Computed values

| Compound | Space group | System | Method | Remark | Result |
|---|---|---|---|---|---|
| clean NiAl(110) slab | - | C atom (in C2H3O; bonded to 3 H and C) of reacted acetic acid (split into C2H3O (on Al and Ni) and OH (on Al and Ni)), coverage 1.08 per nm² | PBEsol ΔSCF on r2SCAN+rVV10 geometries | not checked against measurements; other products may be lower | vacuum-referenced C 1s binding-energy shift (work function of the adsorbate-free surface added) vs. gas-phase AcOH (C bonded to 3 H and C) -1.92 eV |
| MoCl5 adsorbed on bare Ir(111) | - | coverage 0.98 per nm², intact | vdW-DF2 | the same calculation in r2SCAN+rVV10 missed its lab check | Ead (negative values indicate attraction to the surface) -2.21 eV |
| bare Ru(0001) | - | tetrakis(dimethylamido)titanium adsorbed on a full inhibitor layer of acetic acid (bound by AcOH → C2H3O2* + ½ H2; 7.6 per nm²), 1.57 nm² cell | transition-state theory on optB88-vdW//r2SCAN+rVV10 | not checked against measurements; with estimated vibrations | decadic logarithm of the molecular desorption rate constant in s⁻¹ at 150 °C 11.2; decadic logarithm of the molecular desorption rate constant in s⁻¹ at 250 °C 12.7 |
| B_Ni defect 0.7 Å beneath the Si-terminated (111) surface of NiSi2 | - | - | r2SCAN+rVV10 on rescaled rev-vdW-DF2 geometries | the same calculation in rev-vdW-DF2 missed its lab check on pure metals | substitutional formation energy E_f (μ_B from gaseous BH3 minus 3/2 H2, μ_Ni from ferromagnetic solid Ni) 1.93 eV; E_seg (vs. equivalent site 3.8 Å deep, negative when this site is preferred) -0.64 eV |
| gas-phase dissociative electron attachment e⁻ + SnH3Ph → SnH3⁻ + Ph | - | - | CCSD(T)//ωB97X-D3(BJ) | not checked against measurements | thermochemical threshold at 0 K 1.48 eV |
| InP | F-43m | antiphase boundary on (112), after sliding sideways from the ideal structure, mean of two inequivalent boundaries | r2SCAN | not checked against measurements; the two boundaries charge each other, so it depends on their spacing | fault energy per unit area 734 mJ/m² |
| Ni4YAs2 | P42/mnm | r2SCAN structure | HSE06 + Boltzmann transport with a constant mean free path | not checked against measurements | transverse ordinary magnetoresistance Δρ/ρ0 (three-axis mean, B × mean free path = 100 T·nm) 3.5 %; transverse ordinary magnetoresistance Δρ/ρ0 (three-axis mean, B × mean free path = 1000 T·nm) 56 %; orbital Δρ/ρ (B ∥ I, three-axis average, Bℓ = 100 T nm) 1.7 %; orbital Δρ/ρ (B ∥ I, three-axis average, Bℓ = 1000 T nm) 23 % |
| isolated neutral V–Ru atom pair | - | lowest electronic state found, relative to the separate atoms | scalar-relativistic r2SCAN | not checked against measurements | V(r = 0.25 Å) 10365.5 eV; V(r = 0.3 Å) 6836.3 eV; V(r = 0.35 Å) 4567.3 eV; V(r = 0.4 Å) 3184.3 eV; V(r = 0.45 Å) 2287.6 eV; V(r = 0.5 Å) 1679.6 eV |
| Si(100)-(2×1), with one F on each dimer atom | - | surface Si atom (bonded to 2 F and 2 Si; 1.5 Å below the adsorbate-free surface's top heavy atom) beside intact adsorbed MoO2Cl2, coverage 0.85 per nm² | r2SCAN on r2SCAN+rVV10 geometries | a bond of the surface opens | Bader charge on Si in the ground state 1.49 e; QTAIM charge of Si in the presence of the core hole, including the hole's charge 0.90 e |
| single Co atom on freestanding monolayer h-BN with a tetravacancy (one N and its three nearest neighbours missing) | - | - | RPBE on r2SCAN+rVV10 geometries | the same calculation in r2SCAN+rVV10 missed its lab check | binding energy at the most stable site, relative to the free atom (positive = bound) 5.56 eV; energy at the global minimum site vs. adatom on the pristine sheet -5.55 eV |
| AlN(0001), with NH2 on three in four of the top Al atoms and NH3 on the rest | - | reaction AcOH → C2H3O2* + H* (AcOH = acetic acid), 1.00 nm² cell, gas at 10 Pa | transition-state theory on rev-vdW-DF2//r2SCAN+rVV10 | this method missed its lab check on sticking probabilities; the polar slab has an unscreened field | base-10 logarithm of the unimolecular rate constant from the adsorbed state in s⁻¹ at 250 °C 12.5; decadic logarithm of the reverse reaction rate constant, k in s⁻¹, at 250 °C 11.2; log10 of the gross forward rate per site in s⁻¹ at 250 °C, not corrected for the reverse reaction 4.3 |
| gas-phase dissociative electron attachment e⁻ + Si(iPr)F3 → SiF3⁻ + iPr | - | - | PBE0-D3(BJ)//ωB97X-D3(BJ) | not checked against measurements | thermochemical threshold at 0 K 1.52 eV |